Task: estimate the EAM (force field) result for PdAuPb8 [C222] (remark: doubtful: the cell and its end members may not have kept one structure).
Answer: enthalpy of mixing ΔH_mix from the Ccce end members AuPb4 and PdPb4 -0.194 meV atom⁻¹